{"formula": "PbF2(110) [Fm-3m]/CdSe(110) [F-43m] heterojunction", "xc": "r2SCAN+rVV10 with HSE06 band edges", "valence band step from CdSe to PbF2 [eV]": -1.88, "conduction band step from CdSe to PbF2 [eV]": 2.16}
{"formula": "R-3m Sr2NBr(10-14) on P-3m1 CaMg2As2(0001)", "xc": "r2SCAN+rVV10 with HSE06 band edges", "valence band step from CaMg2As2 to Sr2NBr [eV]": -0.961, "conduction band step from CaMg2As2 to Sr2NBr [eV]": 0.0749}
{"formula": "R3c Ag3AsSe3(11-20) on P21/m Zn3Mo2O9(001)", "xc": "r2SCAN+rVV10 with HSE06 band edges", "valence band step from Zn3Mo2O9 to Ag3AsSe3 [eV]": 2.19, "conduction band step from Zn3Mo2O9 to Ag3AsSe3 [eV]": -0.868}
{"formula": "Fm-3m NaCl(110) on F-43m BP(110)", "xc": "r2SCAN+rVV10 with HSE06 band edges", "valence band step from BP to NaCl [eV]": -3.76, "conduction band step from BP to NaCl [eV]": 0.975}